crystal	case	method	remark	mean energy of the second-lowest majority-spin Ti d level in the conduction band (above the valence band edge) [eV]	bottom of the second-lowest majority-spin Ti d level in the conduction band (above the valence band edge) [eV]	top of the second-lowest majority-spin Ti d level in the conduction band (above the valence band edge) [eV]	filling of the second-lowest majority-spin Ti d level in the conduction band [%]	share on Ti of the second-lowest majority-spin Ti d level in the conduction band [%]
Ti-doped InGaZnO4 (R3m, 25% of Ga sites substituted, 3.1×10²¹ cm⁻³)	host crystal with unmixed Ga and Zn layers at its undoped r2SCAN lattice constants, regularly spaced neutral dopants, without spin-orbit effects	LAK on r2SCAN geometries	not checked against measurements; dopant states pin the Fermi level, so the carrier count is an estimate	4.07	3.70	4.67	2	77